Computed values

Within ωB97M-V//ωB97X-D3(BJ), gaseous W(C2H4)(CO)4 (name: tetracarbonyl(ethylene)tungsten) (remark: not checked against measurements) is found to have a vertical ionization energy of 7.75 eV, an adiabatic ionization energy of 7.54 eV, a vertical electron affinity of 1.03 eV, an adiabatic electron affinity of 1.60 eV and an anion vertical detachment energy of 2.22 eV.
Within ωB97M-V//ωB97X-D3(BJ), the gas-phase dissociation Ga(OMe)3 → Ga(OMe)2 + OCH3 (remark: not checked against measurements) is found to have a bond dissociation energy at 0 K of 3.64 eV.
Within r2SCAN meta-GGA, the Ge_Si-Ge_Si associate in alpha-quartz SiO2 (charge state 0) (remark: such values missed their lab check) is found to have an initial-state Si 2p binding-energy shift from the perfect crystal (one atom 3.8 Å from the defect's centre) of -0.01 eV, an initial-state Si 2p binding-energy shift from the perfect crystal (one atom 3.9 Å from the defect's centre) of 0.02 eV, an initial-state Si 2p binding-energy shift from the perfect crystal (one atom 4.1 Å from the defect's centre) of -0.04 eV, an initial-state O 1s binding-energy shift from the perfect crystal (one atom 4.4 Å from the defect's centre) of 0.05 eV, an initial-state Si 2p binding-energy shift from the perfect crystal (one atom 4.5 Å from the defect's centre) of -0.03 eV and an initial-state O 1s binding-energy shift from the perfect crystal (one atom 4.7 Å from the defect's centre) of 0.06 eV.
Mg5Ga2 (Ibam) (r2SCAN structure, axes c < a < b) was studied in HSE06 hybrid DFT, where its mean Fermi velocity equals 8.97 ×10⁵ m/s.
Within r2SCAN+rVV10, a substrate-free Hf0.5Zr0.5O2 film 8 cation layers thick, cut parallel to the (110) plane of the monoclinic P21/c crystal (ordering: alternating Hf/Zr planes, surface substitution: O → NH, 1 per face per cell, cell area: 38 Å²) (remark: the same calculation in HSE06 missed its lab check; sensitive to the arrangement of H; the k-mesh can miss a band edge) is found to have an ionisation energy (from the bulk band edge, face with the higher vacuum level) of 5.89 eV and an ionisation energy (from the bulk band edge, face with the lower vacuum level) of 5.84 eV.
Within ωB97M-V//ωB97X-D3(BJ), the gas-phase dissociative electron attachment e⁻ + CHFCl → CFCl + H⁻ (remark: not checked against measurements) is found to have a thermochemical threshold energy at 0 K of 2.39 eV.
the splitting of a free CBr2I molecule into neutral CBrI and Br fragments was studied in r2SCAN-D4//ωB97X-D3(BJ) (remark: not checked against measurements), where its bond dissociation energy at 0 K equals 2.53 eV.
The etch reaction ScF3(s) + 2 NH3(g) → ScF3(NH3)2(g) of ScF3 (bulk) (Pm-3m) was studied in HSE06-D3(BJ)//r2SCAN+rVV10 (remark: only r2SCAN+rVV10 has a lab check's verdict), where its overall reaction energy per atom removed equals 1.19 eV.
Within RPBE, a Ti monomer on Al(111) (remark: the same calculation in r2SCAN+rVV10 missed its lab check on barriers) is found to have a hopping diffusion barrier in the easiest direction of 0.151 eV.
the breaking of the germanium–oxygen bond of Ge(OH)3-OSi(OH)3, a cluster mimicking the oxide formed from SiGe, by the F⁻ ion in water (plus 3 explicit H2O, etchant conc. 1 M, proceeding associatively) was studied in ωB97M-V/C-PCM//B3LYP-D4 (remark: this method missed its lab check; the change with temperature is unreliable), where its log10 of the Eyring rate per bond in s⁻¹ (80 °C, 1 mol/L of etchant) equals 3.0.
Within rev-vdW-DF2, the band of the bend of OH bonded to two Zr (the higher in wavenumber of 2 such; 4 modes per cell) at the reacting site before the step O-H* + MoO2Cl2 → O-MoO2Cl* + HCl on hydroxylated m-ZrO2(-111) surface at a bridging OH coverage of 4.5 nm⁻² (cell area 1.3 nm²) (remark: such values missed their lab check in r2SCAN+rVV10) is found to have a harmonic wavenumber (intensity-weighted mean) of 756 cm-1.
the gas-phase reaction Si(NMe2)3(NEt2) → Si(NHEt)(NMe2)3 + C2H4 was studied in PBE0-D3(BJ), where its magnitude of the transition state's imaginary frequency equals 667 cm-1, its C-H distance in the transition state (breaking bond) equals 1.787 Å, its N-C distance in the transition state (breaking bond) equals 1.565 Å and its N-H distance in the transition state (forming bond) equals 1.116 Å.